DFT results

Rb3UTe4 (P2/c), (010) surface
functional: r2SCAN+rVV10
ionization potential: 3.84 eV

Nb2V4CrMnSiB4 (P4/mcc), (001) surface
functional: r2SCAN
surface energy per unit area: 3.03 J m⁻²

Cu3Si3B2 (P-1)
functional: r2SCAN
energy relative to competing phases: 70 meV atom⁻¹
atomization energy per atom: 4.74 eV per atom
DOS at the Fermi level: 0.11 per eV per atom

Au2MoS4 (P2_1/m)
functional: r2SCAN+rVV10
average volume per atom: 20.9 A^3/atom

Sr3Y2Si3 (Pc)
functional: a learned potential, harmonic, on a structure that the potential relaxed and DFT didn't
lowest zone-center optical phonon frequency (MLIP, imaginary shown as negative): 21 1/cm
highest Γ-point phonon frequency without LO-TO splitting (machine-learning potential): 340 1/cm
MLIP-predicted frequency of the softest cell-doubling mode (negative for an unstable mode): 10 1/cm
imaginary soft-mode frequency from an ML potential (most negative value, 0 if none): 0 1/cm
highest phonon frequency from a machine-learned interatomic potential: 342 1/cm
MLIP-predicted mean phonon wavenumber: 152 1/cm

UCo2B (Cmcm)
functional: r2SCAN
mass density: 12.43 g/cm^3
energy relative to competing phases: 192 meV atom⁻¹
atomization energy per atom: 5.39 eV per atom
DOS at the Fermi level: 0.89 per eV per atom

P2O5 (I-4)
functional: GW (G0W0 from r2SCAN)
theoretical band-gap energy: 9.43 eV
experiment: P2O5 (amorphous): optical gap 8.6 eV (UV absorption edge)

Sc2Rh4IrAlB2 (P4/mbm)
functional: r2SCAN
average volume per atom: 13.2 A^3/atom

Au2WSiTe5 (P-1)
functional: r2SCAN+rVV10
average volume per atom: 28.8 A^3/atom

K2Pt3TiCl12 (P-1)
functional: r2SCAN
average volume per atom: 27.1 A^3/atom

MgNiO(BO3) (Pnma)
functional: PBEsol+DMFT at 600 K, paramagnetic
largest DMFT instantaneous on-site magnetic moment (z component): 1.41 μ_B
largest persistent on-site moment along one axis in the paramagnetic DMFT solution: 0.93 μ_B
E_g (DMFT, paramagnetic): 0.0 eV

ScVN2 (R-3m)
functional: r2SCAN
average volume per atom: 10.0 A^3/atom

BaBe4O5 (C2)
functional: r2SCAN
bulk modulus K: 149 GPa

YCo3Ag3 (P4/nmm)
functional: r2SCAN
mass density: 8.59 g/cm^3
energy relative to competing phases: 72 meV atom⁻¹
atomization energy per atom: 3.92 eV per atom
DOS at the Fermi level: 0.51 per eV per atom

MgTcB4 (Cmmm)
functional: r2SCAN
mass density: 4.81 g/cm^3
energy relative to competing phases: 75 meV atom⁻¹
atomization energy per atom: 5.71 eV per atom
DOS at the Fermi level: 0.24 per eV per atom

K15Zr8ClO24 (P1)
functional: HSE06
E_form: -2.47 eV per atom

MnCo2P (Fm-3m), (111) surface
functional: r2SCAN
surface energy per unit area: 2.00 J m⁻²

Cr3TaSe8 (P63/mmc), double counting: fixed, bands: pbesol, kelvin: 600
functional: PBEsol+DMFT at 600 K with a fixed double counting, paramagnetic
DMFT gap in the paramagnetic phase: 0.0 eV
DMFT mass enhancement 1/Z: 3.29
Sommerfeld coefficient γ per formula unit from DMFT: 46.5 mJ/(mol K²)
long-time μ_loc (DMFT): 1.44 μ_B
largest DMFT instantaneous on-site magnetic moment (z component): 2.47 μ_B

LiCuPO4 (P2_1/c)
functional: HSE06
E_form: -1.96 eV per atom

RbPaS3 (Cmcm)
functional: HSEsol
total magnetic moment per atom: 0.00 μB per atom

Th5Pt4Cd (P4/m)
functional: HSE06
theoretical band-gap energy: 0.00 eV

Re2CN3 (P2_1)
functional: r2SCAN
modulus of rigidity: 172 GPa
modulus of elasticity: 447 GPa

VCrB2 (P2_1/m)
functional: r2SCAN
total magnetic moment per atom: 0.00 μB per atom

V8C7 (I41/amd), no spin
functional: r2SCAN
mass density: 5.75 g/cm^3
atomization energy per atom: 6.64 eV per atom
DOS at the Fermi level: 0.546 per eV per atom
experiment: V8C7 (cubic, P4332): density 5480 kg/m³